crystal	space group	case	theory	remark	result	experimental value
Se₂Si	P2₁/c	point defect Ir_Si (site 2 of 2), on 1 of 8 sublattice sites	r²SCAN+D3(BJ)	doubtful	calculated widest DOS gap near the Fermi level EF 0.351 eV	undoped Se2Si (phase not stated): band gap = 2.4 eV
ordered Mg₀.₁₂₅Cd₀.₃₇₅Zn₀.₅O	Pm	point defect S_O (site 8 of 8), on 1 of 16 sublattice sites	hybrid DFT (HSE06)	-	calculated widest DOS gap near the Fermi level EF 1.840 eV; calculated ε(lowest unoccupied) − ε(highest occupied) 1.840 eV	-
AlHfNbO6	P42nm	-	M06-SX	-	calculated widest DOS gap near the Fermi level EF 4.684 eV; calculated ε(lowest unoccupied) − ε(highest occupied) 4.684 eV	-
Mg₂O₄Si	P3̄m1	point defect In_Si, doped with 12.5% indium	DFT (r2SCAN)	-	calculated widest DOS gap near the Fermi level EF 4.815 eV; calculated ε(lowest unoccupied) − ε(highest occupied) 0.048 eV	undoped Mg2O4Si (forsterite, Pnma): band gap = 8.7 eV (300 K, normal-incidence specular reflectance)